When V2SiAs2S2 (space group P-6m2) is calculated with r2SCAN, the crystal density is 4.612 g/cm3, the avg. NN distance r_NN is 2.390 Å, the a is 3.668 Å, the cell length c is 10.63 Å and the mean distance between the As site and its first-shell neighbors is 2.446 Å.
We ran r2SCAN on La6ZrNbBi10 (space group P-31m) and found that its crystal density is 9.426 g/cm3, its avg. NN distance r_NN is 3.162 Å, its a is 9.880 Å, its cell length c is 6.476 Å and its average Zr-site bond length (8 nearest neighbors) is 3.086 Å.
We ran PBEsol on BaEr2CuO5 (space group Immm) and found that its crystal density is 8.565 g/cm3, its avg. NN distance r_NN is 2.206 Å, its a is 3.638 Å, its cell length b is 5.710 Å, its cell length c is 11.49 Å and its average Cu-site bond length (2 nearest neighbors) is 1.819 Å.
We ran r2SCAN on Ti2Cd3 (space group Fdd2) and found that its crystal density is 7.325 g/cm3, its avg. NN distance r_NN is 2.868 Å, its a is 10.35 Å, its cell length b is 14.49 Å, its cell length c is 5.233 Å and its average Cd-site bond length (12 nearest neighbors) is 3.037 Å.
We ran PBEsol on CaMn2C2 (space group Fddd) (spins alternating (010) planes) and found that its crystal density is 5.133 g/cm3 and its avg. NN distance r_NN is 2.042 Å.
When NbV5C2As2 (space group Amm2) is calculated with r2SCAN, the crystal density is 6.966 g/cm3, the avg. NN distance r_NN is 2.135 Å, the a is 7.904 Å, the cell length b is 3.173 Å, the cell length c is 9.914 Å and the average V-site bond length (2 nearest neighbors) is 2.055 Å.
We ran r2SCAN+D3(BJ) on V2Pt2S6TeSe (space group P1) and found that its crystal density is 6.266 g/cm3, its avg. NN distance r_NN is 2.363 Å, its a is 6.598 Å, its cell length b is 6.801 Å, its cell length c is 6.809 Å and its mean distance between the V site and its first-shell neighbors is 2.400 Å.
When MgZn3S2Te2 (space group R3m) is calculated with r2SCAN, the crystal density is 4.495 g/cm3, the avg. NN distance r_NN is 2.457 Å, the a is 4.108 Å and the average Mg-site bond length (4 nearest neighbors) is 2.704 Å.
When Cr4ZrSe8 (space group P-3m1) ((10-10)-layered antiferromagnetic order) is calculated with PBEsol, the crystal density is 6.166 g/cm3 and the avg. NN distance r_NN is 2.508 Å.
We ran r2SCAN on Cs2SnCl6 (space group I4/mmm) (started as P21/c) and found that its crystal density is 3.469 g/cm3, its avg. NN distance r_NN is 2.731 Å, its a is 7.395 Å, its cell length c is 10.46 Å and its shortest Sn–X distance (X any atom) is 2.454 Å.
We ran PBEsol on MnCo7 (space group P-6m2) (remark: doubtful) and found that its crystal density is 9.411 g/cm3, its avg. NN distance r_NN is 2.423 Å, its a is 4.925 Å, its cell length c is 3.927 Å and its average Mn-site bond length (12 nearest neighbors) is 2.445 Å.
When Nb3CrAl2Ge2 (space group P3m1) is calculated with PBEsol (remark: not the ground state), the crystal density is 6.907 g/cm3, the avg. NN distance r_NN is 2.708 Å, the a is 2.903 Å, the cell length c is 17.45 Å and the average Ge-site bond length (6 nearest neighbors) is 2.730 Å.